isolated Cu adatom at a close-packed step edge of V(110); PBEsol; distance to the closest V atom at the foot of the step 2.40 Å; Bader partial charge at the base of the step -0.58 e; magnitude of the Hirshfeld-partitioned spin moment at the step foot 0.00 μ_B